According to DFT-r2SCAN, La5RbO5Te3 in #129 has an elastic shear modulus of 29 GPa and a modulus of elasticity of 72 GPa. At the DFT-r2SCAN level, N3H12KSn4F12 in #146 shows a density of 3.13 g cm⁻³, a signed distance to the hull of all other phases (positive above) of 22 meV per atom and an atomisation energy per atom of 3.70 eV per atom. According to DFT-r2SCAN, BaAu2SnSe4 in P-421c has an elastic shear modulus of 11 GPa and a modulus of elasticity of 30 GPa. According to HSEsol, Ca8Ga12O27 in #160 has a calculated minimum vertical gap between the valence and conduction bands of 4.53 eV, a calculated band gap with SOC of 4.48 eV, a density of 3.66 g cm⁻³ and a signed distance to the hull of all other phases (positive above) of 45 meV per atom.